Calculated properties

Formula; Symmetry; System; Functional; Remark; Result
Zr2MoGe6(001) slab; C222; film 13.7 angstroms in thickness; r²SCAN; -; surface energy 1.48 J/m²
VH4O2Cl2; C2/m; -; PBEsol+DMFT; not the ground state; "largest screened d-shell local moment in the paramagnetic phase 2.967 Bohr magnetons; instantaneous d-shell moment (maximum over sites) 3.035 Bohr magnetons"
Fe5CoNi4; P4/m; -; HISS; doubtful: the cells may be in different spin or electronic states, so their differences needn't come from the stated change; "mean density of states in a window of roughly ±0.2 eV centred on EF 0.245 states/eV per atom; spin polarisation near the Fermi level -17.72 %; maximum local spin moment 3.391 Bohr magnetons"
FrPbBi; Imm2; -; GGA-PBEsol; -; "Voigt–Reuss–Hill shear modulus 6.72 GPa; E_VRH 16.99 GPa; ν_VRH 0.264; polycrystalline longitudinal sound velocity 1.559 km/s; transverse sound velocity vt of the polycrystalline aggregate 0.883 km/s; elastic Debye temperature θD 84.74 K"
Sc2BiO; P4/nmm; -; GGA-PBEsol; -; heat of formation -1.92 eV/atom
La2Rh2In3; C2/m; -; r²SCAN; -; "lattice constant a 10.31 Å; lattice constant b 4.506 Å; cell length c 7.671 Å; ∠(a, c) of the conventional cell 112.9 degrees"
Ti4AuGa3; P4/mmm; Sn substituting for Ga (site 2 of 2), 1 in 12; r²SCAN; -; mean density of states in a window of roughly ±0.4 eV centred on EF 0.716 states/eV per atom
ScZr4N5(110) slab; I4/m; film 5.1 angstroms in thickness; r²SCAN; -; surface energy 2.31 J/m²
Mg2RuH4; Cmcm; rhodium substituting for ruthenium (Rh_Ru), 1 out of 8; PET-OMat-S (machine-learned potential); -; substitutional energy -0.06 eV
V7Pt(100) slab; I4/mmm; film 6.3 angstroms in thickness; r²SCAN; -; calculated VBM–CBM gap 0.00 eV
LiFeSn2O6; C2/c; -; rigid-ion Morse (force field); "not the ground state; without LO-TO splitting"; ω_max(Γ) 792 1/cm
Ti5Ni6Al; Immm; -; MACE-MPA-0 (machine-learned potential); -; heat of formation -0.43 eV/atom
SrCaMo2O8; I-4m2; tantalum substituting for molybdenum (Ta_Mo) (site 1 of 2), 1 out of 8; RS-DDH; -; "calculated widest gap in the density of states around EF 4.525 eV; calculated occupied-unoccupied gap 2.013 eV; total spin moment per cell 1 Bohr magnetons; maximum local spin moment 0.263 Bohr magnetons"
Sc2BiSbO8(010) slab; Cmmm; film 3.5 angstroms in thickness; GGA-PBEsol; -; surface energy 0.95 J/m²
SrPbSe2(110) slab; P4/mmm; film 18.4 angstroms in thickness; HISS+SOC; -; calculated VBM–CBM gap 0.99 eV
TiIrCoAl; F-43m; platinum substituting for iridium (Pt_Ir), 1 out of 8; r2SCAN+rVV10; doubtful: it includes the strain energy of another functional's geometry; substitutional energy 0.03 eV
Nb3AsP2; Fdd2; -; BEEF-vdW; -; calculated VBM–CBM gap 0.00 eV
YScIn2N4; P4mm; (110) surface, 7.0 Å film; GGA-PBEsol; -; surface energy 0.96 J/m²
TiRhCu2; I4/mmm; (100) surface, 7.1 Å film; rVV10; -; mean density of states in a window of roughly ±0.2 eV centred on EF 0.648 states/eV per atom
CaMgLa2; P4/mmm; (110) surface, 5.7 Å film; HSE; -; WF 3.04 eV
Cs4AsI; R-3m; germanium substituting for arsenic (Ge_As), 1 out of 4; LDA; -; calculated occupied-unoccupied gap 0.000 eV
ScGeTaO6; P42nm; (100) surface, 4.6 Å film; HSE; -; "mean distance to the closest neighbouring atom 1.827 Å; slab thickness d between the centres of the outermost atoms 4.476 Å; smallest interatomic separation 1.742 Å"
Hf4Zr4Ir4Co3Ni; P-43m; -; HSE; not the ground state; heat of formation -0.82 eV/atom
AgHg2GaSe2S2; Fmm2; -; GGA-PBEsol; -; "Voigt–Reuss–Hill shear modulus 16.82 GPa; E_VRH 46.14 GPa; max. Γ phonon freq. (computed cell) 309.9 1/cm; enthalpy of mixing ΔH_mix from the I-42m end members AgHg2GaSe4 and AgHg2GaS4 5.690 meV per atom; ν_VRH 0.371; polycrystalline longitudinal sound velocity 3.504 km/s"
PtPd2Te3Se3; R3; nanosheet, thickness 1 layer; LDA; doubtful; IP 4.75 eV
PtNi3(11-20) slab; R-3m; film 7.8 angstroms in thickness; LDA; -; WF 4.74 eV
Zr3Nb2N5; C2/m; neutral hydrogen interstitial (H_i), 30-atom simulation cell, with respect to the elemental phases; OFR2; doubtful: it includes the strain energy of another functional's geometry; formation enthalpy 1.26 eV
BaPd2Ag4(100) slab; I4/mmm; film 3.5 angstroms in thickness; HSE; -; calculated VBM–CBM gap 0.00 eV
HfPt2S3Se3; P3m1; neutral sulfur-on-platinum antisite (S_Pt) (next to 6 S), 36-atom simulation cell, with respect to the elemental phases; LDA; doubtful: it includes the strain energy of another functional's geometry; formation enthalpy 2.30 eV
YFe2CoC; P4/mmm; -; PBEsol+DMFT; -; "largest screened d-shell local moment in the paramagnetic phase 0.719 Bohr magnetons; instantaneous d-shell moment (maximum over sites) 1.838 Bohr magnetons; QP mass enhancement 1.996"
NiCo2Ge2; P-6m2; -; r2SCAN+rVV10; not the ground state; "mean density of states in a window of roughly ±0.2 eV centred on EF 0.571 states/eV per atom; spin polarisation near the Fermi level -32.91 %; maximum local spin moment 1.330 Bohr magnetons"
Bi2Sb2Se3Te3; -; neutral Bi-on-Te antisite (3-fold site) in a sheet, 20-atom cell; HSE; -; "total spin moment per cell 1 Bohr magnetons; maximum local spin moment 0.227 Bohr magnetons"